Computed values

We ran RPBE//rev-vdW-DF2 on the reaction Ru(dmbd)(CO)3* + O* → Ru(dmbd)(CO)2* + CO2* on Ru(10-15) precovered with 5.9 O per nm² (1.69 nm² cell, dmbd: 2,3-dimethylbutadiene) (remark: the layer rearranges into a higher form than its reference, and a lower one may exist; the search may have missed a lower arrangement of the layer; the clean surface was searched harder than the layer; it binds differently on the clean surface; the clean surface's cell may differ in width; the clean surface's value is doubtful) and found that its change in transition-state energy from the clean surface, with both energies relative to the gas is 2.50 eV.